Ca2GeSe4 (Ama2) by r2SCAN+rVV10 -> distance between the nearest germanium and selenium atoms 2.35 Å, distance between the nearest calcium and selenium atoms 2.85 Å
VCr5Ge2 (P-4m2) by DFT (r2SCAN) -> nearest-neighbour Cr–Cr distance 2.27 Å, distance between the nearest vanadium and chromium atoms 2.29 Å, distance between the nearest chromium and germanium atoms 2.55 Å
Cs1 F7 Rb2 Ti1 (P4/mbm) by DFT (r2SCAN) -> distance between the nearest titanium and fluorine atoms 1.87 Å, distance between the nearest rubidium and fluorine atoms 2.81 Å, distance between the nearest cesium and fluorine atoms 2.99 Å
AgCdTeBr (R3m) by r2SCAN+rVV10 -> distance between the nearest silver and tellurium atoms 2.71 Å, distance between the nearest cadmium and bromine atoms 2.73 Å
Sb1 Tc1 Zr1 (I4/mmm) by DFT (r2SCAN) -> distance between the nearest technetium and antimony atoms 2.79 Å, distance between the nearest zirconium and technetium atoms 2.80 Å
Ti1 V1 W2 (Immm) by DFT (r2SCAN) -> distance between the nearest vanadium and tungsten atoms 2.65 Å, distance between the nearest titanium and vanadium atoms 2.73 Å
Cl8 Cr1 Mn2 Na1 (P2/m) by r2SCAN+U -> distance between the nearest chromium and chlorine atoms 2.36 Å, distance between the nearest manganese and chlorine atoms 2.48 Å, distance between the nearest sodium and chlorine atoms 2.65 Å
In1 Pd4 Sb3 Sr2 (P-4m2) by DFT (r2SCAN) -> distance between the nearest palladium and antimony atoms 2.64 Å, distance between the nearest palladium and indium atoms 2.72 Å, distance between the nearest strontium and antimony atoms 3.49 Å
Al2 K1 Rb1 Si2 (P4mm) by DFT (r2SCAN) -> distance between the nearest aluminum and silicon atoms 2.58 Å, distance between the nearest potassium and silicon atoms 3.32 Å, distance between the nearest rubidium and silicon atoms 3.43 Å
Ba2 F7 La1 (P2_1/c) by DFT (r2SCAN) -> distance between the nearest lanthanum and fluorine atoms 2.38 Å, distance between the nearest barium and fluorine atoms 2.59 Å
Ti3InN (Pm-3m) by DFT (r2SCAN) -> distance between the nearest titanium and nitrogen atoms 2.10 Å, distance between the nearest titanium and indium atoms 2.97 Å
CsCdIBr2 (P21/m) by r2SCAN+rVV10 -> distance between the nearest cadmium and bromine atoms 2.56 Å, distance between the nearest cadmium and iodine atoms 2.73 Å, distance between the nearest cesium and bromine atoms 3.61 Å
Ba1 In2 Sn4 (Cmmm) by DFT (r2SCAN) -> nearest-neighbour In–In distance 2.88 Å, distance between the nearest indium and tin atoms 3.03 Å, nearest-neighbour Sn–Sn distance 3.03 Å, distance between the nearest barium and tin atoms 3.63 Å
Al1 Fe1 Pt2 (Pmmn) by DFT (r2SCAN) -> distance between the nearest platinum and aluminum atoms 2.66 Å, distance between the nearest platinum and iron atoms 2.66 Å
Au1 Pd5 (C2/m) by DFT (r2SCAN) -> nearest-neighbour Pd–Pd distance 2.78 Å, distance between the nearest palladium and gold atoms 2.79 Å
Tl3Mg2MnCl9 (P-3m1) by r2SCAN+U+rVV10 -> distance between the nearest magnesium and chlorine atoms 2.47 Å, distance between the nearest manganese and chlorine atoms 2.50 Å, distance between the nearest thallium and chlorine atoms 3.50 Å
F6 Mo1 Na2 Rb1 (Pnnm) by r2SCAN+U -> distance between the nearest molybdenum and fluorine atoms 2.04 Å, distance between the nearest sodium and fluorine atoms 2.26 Å, distance between the nearest rubidium and fluorine atoms 2.56 Å
monoclinic K2SnBr6 by r2SCAN+rVV10 -> distance between the nearest tin and bromine atoms 2.62 Å, distance between the nearest potassium and bromine atoms 3.30 Å
Cl1 Eu2 O2 (P-3m1) by DFT (r2SCAN) -> distance between the nearest europium and oxygen atoms 2.33 Å, distance between the nearest europium and chlorine atoms 3.12 Å
Hf5 Mg1 Ru6 (Immm) by DFT (r2SCAN) -> distance between the nearest hafnium and ruthenium atoms 2.73 Å, distance between the nearest magnesium and ruthenium atoms 2.80 Å
In2 Mg1 Sn1 (P4mm) by DFT (r2SCAN) -> distance between the nearest magnesium and indium atoms 3.15 Å, distance between the nearest magnesium and tin atoms 3.15 Å, nearest-neighbour In–In distance 3.28 Å
In3 Pt2 Sc1 Ti2 (Amm2) by DFT (r2SCAN) -> distance between the nearest titanium and platinum atoms 2.69 Å, distance between the nearest scandium and platinum atoms 2.78 Å, distance between the nearest platinum and indium atoms 2.82 Å
FeSbTe (Pmn21) by DFT (r2SCAN) -> distance between the nearest iron and antimony atoms 2.55 Å, distance between the nearest iron and tellurium atoms 2.57 Å
Ag5 F12 Zn2 (C2/m) by DFT (r2SCAN) -> distance between the nearest zinc and fluorine atoms 1.99 Å, distance between the nearest silver and fluorine atoms 2.13 Å